When Li2MgSb [P63/mmc, no. 194] is calculated with PET-MAD-S 1.6 (machine-learned potential) (remark: without LO-TO splitting), the top optical phonon is 360 cm⁻¹.

We ran PBE on Ba2BiTaO6 [Pmm2, no. 25] (biaxially strained by +4.5% in the (100) plane) and found that its energy relative to the unstrained cell is 20.32 meV/atom and its mean in-plane stress, positive in tension is 3.729 GPa.